Simulation summary

[DFT (r2SCAN)] Al3InAu4Ca2 (No. 115): Al 3p orbital occupancy per atom = 2.6, centroid of the occupied Al 3p PDOS (EF = 0) = -3.16 eV